Q: What does PBEsol on HSE06 geometries give for Mg on Hf's site next to Sc on Hf's site in monoclinic HfO2 (P21/c) (charge 0, spin 1/2, about C1 symmetry, nucleus: O with 1 O at 1.33 Å, 1 Sc at 2.28 Å, 1 Hf at 2.30 Å and 1 Mg at 2.44 Å, with the most spin) (remark: the sign means little, as η is near 1)?
A: The nuclear quadrupole coupling constant of ¹⁷O is -14.0 MHz.